Computed values

r2SCAN+rVV10 predicts that MnMoSb2 in P3m1, trigonal (remark: the magnetic order is undecided) has a magnetic moment of 0.9 μ_B/atom.